Hf2Zr2Se3S2Te3 [Pm] | r²SCAN+D3(BJ)-ATM (remark: doubtful: the cell and its end members may not have kept one structure) | formation energy referenced to the Pm phases of Hf2Zr2S5Te3 and Hf2Zr2Se5Te3 1.256 meV per atom